Simulation summary

ordered Hf₀.₅Ti₀.₅Te₂ (P2/m), 2D form, 3-layer stack by r²SCAN+D3(BJ) => work function φ 5.0 eV
CsAlCl₄ (Pnma), Te-for-Cl substitution (site 1 of 3), substituted fraction x = 1/32 by r2SCAN meta-GGA => net spin magnetization integrated over the cell 1 μB, maximum spin magnetic moment on a single atom 0.457 μB
Sc₄CoNi₃ (P4/mmm), (110) surface plane, 6.6-Å-thick slab by HSE06 hybrid DFT (remark: doubtful) => work function φ 3.7 eV
BaCuPS₄ (I4̄), Co-for-Cu substitution, substituted fraction x = 1/4 by r²SCAN+rVV10 => net spin magnetization integrated over the cell 2 μB, maximum spin magnetic moment on a single atom 1.816 μB
Sr₂AuN (P2₁/m) by DFT (PBEsol) => smallest interatomic separation 2.542 Å
Sr₅Al₅Sn (P6̄m2), neutral B interstitial defect, cell size N_atoms = 44 by HSE12s => electronic density of states near the Fermi level (within about 0.4 eV) 0.292 states/eV per atom
LaPd6Te2 (Cm), neutral Pd vacancy (next to 4 La and 8 Pd), 36-atom cell by optB88-vdW => electronic density of states near the Fermi level (within about 0.4 eV) 0.513 states/eV per atom
CsHgBiF₆ (P312), (112̄0) surface plane, 9.4-Å-thick slab by HSE06 hybrid DFT => theoretical direct gap Eg,dir 4.432 eV
Nb₃In (Pm3̄n), Na-for-In substitution, substituted fraction x = 1/8 by r2SCAN meta-GGA => ΔE_sub 3.7 eV
TiAlN (I4̄m2) by DFT (PBEsol) => volume per atom 12 Å³/atom
Ti₂MoP₂ (P4/mbm) by HSE06 hybrid DFT => theoretical bandgap energy 0.0 eV
CaSn₂S₃ (I4/mmm), (110) surface plane, 11.4-Å-thick slab by DFT-LDA (remark: doubtful: it includes the strain energy of another functional's geometry) => specific surface energy 0.3 J/m^2
Ca3Mg4Ge4 (C2/m), Al substituting for Ge (6-fold site), 1 in 12 by HSE06 hybrid DFT => ΔE_sub 1.3 eV
Cs₃CuF₆ (P1̄) by r²SCAN+D4 => maximum spin magnetic moment on a single atom 1.224 μB
1T-NbTe2 (P-3m1) by HSE12s => electronic density of states near the Fermi level (within about 0.4 eV) 0.493 states/eV per atom
M'-GdTaO₄, Ti-for-Ta substitution, 25% Ti-doped by r2SCAN meta-GGA => net spin magnetization integrated over the cell 27 μB, maximum spin magnetic moment on a single atom 6.742 μB
ZnAl2O4 spinel (Fd-3m), Zr substituting for Zn, 1 in 8 by r2SCAN meta-GGA => a-axis lattice constant 8.138 Å, mean distance between the dopant and its 4 nearest neighbours 2.099 Å, relative variation of the volume per atom 2.201 %
CoPd₂ (C2/m), (001) surface plane, 5.9-Å-thick slab by DFT (PBEsol) => mean NN distance 2.508 Å, slab thickness d between the centres of the outermost atoms 4.197 Å, smallest interatomic separation 2.480 Å
Hf₂FeCu (P4/mmm), (110) surface plane, 4.4-Å-thick slab by HSE06 hybrid DFT => electronic density of states near the Fermi level (within about 0.2 eV) 0.510 states/eV per atom, DOS spin polarization near EF -2.99 %, maximum spin magnetic moment on a single atom 2.164 μB
TaRu₅Si₄ (P4/mmm), (101) surface plane, 5.7-Å-thick slab by SG4 => electronic density of states near the Fermi level (within about 0.2 eV) 0.849 states/eV per atom
Nb₈Mn (I4/mmm), (100) surface plane, 14.5-Å-thick slab by PET-OMat-S (machine-learned potential) => specific surface energy 2.2 J/m^2
IrRh₄ (R3̄m), (101̄1) surface plane, 6.9-Å-thick slab by HSE06 hybrid DFT (remark: doubtful: it includes the strain energy of another functional's geometry) => specific surface energy 2.7 J/m^2
ordered CdSe₀.₇₅Te₀.₂₅ (R3m), (112̄0) surface plane, 8.7-Å-thick slab by DFT (PBEsol) => electron affinity 4.2 eV
NaP₂SbS₆ (P2₁), Ge-for-P substitution (site 1 of 2), substituted fraction x = 1/8 by r2SCAN meta-GGA => net spin magnetization integrated over the cell 1 μB, maximum spin magnetic moment on a single atom 0.120 μB
MgTe (F-43m), P substituting for Mg, 1 in 16 by TASK => net spin magnetization integrated over the cell 0.987 μB, maximum spin magnetic moment on a single atom 0.335 μB
CoNiCu₃Al₅ (P4mm), (110) surface plane, 6.2-Å-thick slab by HSEsol (remark: doubtful) => work function φ 4.8 eV
La₃Sb₂S (P3̄m1), (101̄0) surface plane, 3.8-Å-thick slab by PET-OMat-S (machine-learned potential) => specific surface energy 1.1 J/m^2
Au₂SnSb (R3̄m), (112̄0) surface plane, 14.2-Å-thick slab by r²SCAN+SOC => work function φ 4.6 eV
MgCdO2 (Pmmn), (010) surface, 4.5 Å film by HSE06+BSE => electron–hole binding energy of the lowest direct excitonic state 1.204 eV, photon energy of the first optically allowed exciton resonance 2.154 eV
Fe₅CoNi₄ (P4/m), (101) surface plane, 8.9-Å-thick slab by r2SCAN meta-GGA => specific surface energy 2.7 J/m^2
WB₂ (R3̄m), Ti-for-W substitution, 12.5% Ti-doped by PBEsol+DMFT => largest persistent d-electron local moment in the paramagnet 0.081 μB, largest instantaneous d-shell moment m_inst 1.557 μB
cubic antiperovskite Ca₃GeO, Ti-for-Ca substitution, substituted fraction x = 1/24 by r2SCAN meta-GGA => a-axis lattice constant 4.684 Å, mean distance between the dopant and its 2 nearest neighbours 2.224 Å, relative variation of the volume per atom -1.356 %